Simulation summary

Formula  Space group  Case  measured  Method  Remark  Result
Cr3Zn  No. 223  double counting: fixed, bands: pbesol, kelvin: 600  -  PBEsol+DMFT at 600 K with a fixed double counting, paramagnetic  -  paramagnet's gap by DMFT 0.0 eV; mass enhancement by DMFT 2.14; electronic heat capacity coefficient γ by DMFT, per formula unit 15.3 mJ/(mol K²); lasting local moment by DMFT 1.13 μB; instantaneous local moment by DMFT 2.51 μB
TcZr  No. 221  (211) face  -  r2SCAN  -  work function 3.72 eV
Nb4Si  P4/nbm  -  -  r2SCAN  -  formation energy -0.34 eV per atom
MgCoCuZn2As3  P1  -  -  r2SCAN+rVV10  -  volume 16.6 Å³ per atom
AsSc3Se6  No. 20  -  -  r2SCAN+rVV10  -  formation energy -1.51 eV per atom
CuMgPd  No. 62  -  -  r2SCAN  -  density 7.44 g/cm³; cohesive energy 3.60 eV/atom; states at Fermi level 0.307 per eV per atom
Fe7H3Nb2Ta4  No. 155  -  -  r2SCAN  -  density 10.95 g/cm³; energy above competing phases 91 meV/atom; cohesive energy 5.33 eV/atom; states at Fermi level 0.69 per eV per atom
Sc2Sn2O5  P21/c  -  -  r2SCAN+rVV10  -  formation energy -2.76 eV per atom
LiN3Sn2  No. 36  -  -  HSE06  -  calculated least direct gap 2.06 eV; density 5.66 g/cm³; energy above competing phases 109 meV/atom
Ba2NiO12Te3  No. 166  (21-31) face  -  r2SCAN+U  perhaps lowered by a distortion  surface energy 0.90 J/m²
MgSO3·5H2O  No. 1  -  -  r2SCAN+rVV10  -  formation energy -1.31 eV per atom
IrO6RuTe  No. 149  -  -  r2SCAN+rVV10  -  magnetic moment 0.11 μB per atom
LiLa2TaO6  P21/c  -  -  r2SCAN  -  density 7.21 g/cm³; energy above competing phases 3 meV/atom; cohesive energy 6.84 eV/atom
La2SeY  No. 129  -  -  r2SCAN  -  formation energy -0.99 eV per atom
FeGa  No. 123  (101) face  -  r2SCAN  -  work function 4.62 eV
AgCuO2  No. 12  double counting: following, bands: r2scan, kelvin: 600  -  r2SCAN+DMFT at 600 K, paramagnetic  -  paramagnet's gap by DMFT 0.0 eV; electronic heat capacity coefficient γ by DMFT, per formula unit 6.6 mJ/(mol K²)
HgNaTi  No. 2  -  -  r2SCAN  -  density 6.63 g/cm³; energy above competing phases 65 meV/atom; cohesive energy 2.20 eV/atom; states at Fermi level 0.58 per eV per atom
Al3Ni2Th  No. 191  -  -  r2SCAN  -  density 7.28 g/cm³; energy above competing phases -39 meV/atom; cohesive energy 5.00 eV/atom; states at Fermi level 0.41 per eV per atom
Na3Mg3Hf7TaN14  R3  -  -  r2SCAN  -  density 9.14 g/cm³; energy above competing phases 52 meV/atom; cohesive energy 6.11 eV/atom
La2MgSnTe6  No. 14  -  -  r2SCAN+rVV10  -  density 6.33 g/cm³; energy above competing phases 30 meV/atom; cohesive energy 4.09 eV/atom; states at Fermi level 0.15 per eV per atom
GeS3  No. 33  -  GeS3 (amorphous): optical gap 2.73 eV  r2SCAN  -  calculated band gap 2.31 eV
Cl7FrW  No. 4  -  -  r2SCAN  -  formation energy -1.28 eV per atom
La2V2Ge3  C2/m  -  -  r2SCAN  -  largest atomic moment 1.34 μB; magnetisation 0.00 T; size of the spin polarisation at Fermi level 0.00 %
Zn3Fe2SiS8  P-4  -  -  HSE06  -  calculated least direct gap 2.29 eV